DFT results

Compound  Space group  Case  Theory  Remark  Electron work function [eV]  lab value
tetragonal TiNi$_{2}$Ga(110) surface  P4/mmm  6.4 Å film  optPBE-vdW  -  4.52  -
orthorhombic W$_{2}$GeSi$_{3}$(010) surface  Immm  7.9 Å film  LDA  -  4.49  -
MgGa$_{2}$  -  thin (0001)-oriented layer, about 10 Å thick  PBEsol  -  4.41  -
tetragonal Mg$_{2}$Pd(101) surface  I4/mcm  8.4 Å film  PBEsol  -  3.84  -
tetragonal In$_{2}$GaTe$_{2}$Se(100) surface  I4mm  4.2 Å film  HSE06  doubtful  4.97  -
orthorhombic Ti$_{2}$Pd$_{3}$(010) surface  Cmcm  4.7 Å film  PBEsol  -  4.45  -
trigonal Pt$_{3}$Bi$_{4}$Te$_{2}$(10$\bar{1}$0) surface  P31m  6.1 Å film  r2SCAN  -  4.57  -
Sc$_{3}$Ta$_{2}$NbC$_{6}$  -  thin (010)-oriented layer, about 14 Å thick ({11-20} on the underlying hexagonal axes)  HSE06  -  3.88  -
NiAs-type CoS(10$\bar{1}$0) surface  -  8.6 Å film  r2SCAN  -  5.30  CoS (P63/mmc): work function 4.21 eV (powder, UPS)
monoclinic ScGe$_{2}$Sb$_{3}$Te$_{8}$  Cm  2D sheet, 2 layers  HSE06  doubtful  4.41  -
TiIn3  I4/mmm  (100) surface, 8.3 Å film  HISS  -  4.36  -
monoclinic Ti$_{2}$CuAl(001) surface  P2$_{1}$/m  15.0 Å film  r2SCAN  -  4.12  -
tetragonal AgIn$_{4}$(100) surface  I4/m  10.3 Å film  HISS  -  4.15  -
Hf3Ru2Pd  -  (101) film, about 12 Å thick ({310} on the underlying cubic axes), with Os for the outermost Ru  HSE06  -  3.63  -
tetragonal Zr$_{3}$In$_{2}$Al(110) surface  P4/mmm  8.7 Å film  r2SCAN  -  3.86  -
tetragonal SrIr$_{2}$Si$_{2}$(100) surface  P4/nmm  4.1 Å film  HSE06  -  3.48  -
half-Heusler VRuSb(110) surface  -  6.3 Å film  r2SCAN+rVV10  -  4.43  -
tetragonal TaRuRhGa(100) surface  I$\bar{4}$m2  6.2 Å film  PBEsol  -  4.61  -
Ca$_{3}$PtAl$_{3}$Sn$_{2}$  -  thin (10$\bar{1}$0)-oriented layer, about 12 Å thick (on the ordered crystal's own axes), with Sr for the outermost Ca  HSE06  -  2.85  -
orthorhombic SrPtGa$_{3}$(100) surface  Cmcm  12.6 Å film  HSEsol  -  3.93  -
cubic NbNiCuAl(110) surface  F$\bar{4}$3m  4.2 Å film  HSE12  -  4.23  -
Sb$_{4}$SeTe$_{5}$  -  neutral antisite antimony on the tellurium sublattice (site 1 of 3) in a sheet, 20-atom cell  AM05  doubtful  4.87  -
Sc3Pt2Ag3  P-62m  (10-10) surface, 6.3 Å film  HSE06  -  3.61  -
trigonal PdNiAuIn$_{2}$(11$\bar{2}$0) surface  P3m1  6.5 Å film  PBEsol  -  4.51  -
Pt4Pd4Zn  I4/mmm  (110) surface, 11.6 Å film  vdW-DF2  -  5.63  -
orthorhombic IrAl$_{3}$(010) surface  Pnma  11.5 Å film  r2SCAN  doubtful  3.62  -
L21 ScPd$_{2}$Al(110) surface  -  4.5 Å film  r2SCAN+SOC  -  3.68  -
LuSn2  Cmcm  (001) surface, 10.6 Å film  HSE12  -  3.98  -
NiAu2Zn  P4mm  (110) surface, 6.0 Å film  PBEsol  -  5.03  -
MgLa2Co2  C2/m  (100) surface, 8.7 Å film  HSE06  -  2.75  -
trigonal MoVC$_{2}$(10$\bar{1}$0) surface  P$\bar{3}$m1  5.0 Å film  HLE17  -  5.10  -
YPo  Fm-3m  (001) surface, 6.2 Å film  TM  -  3.36  -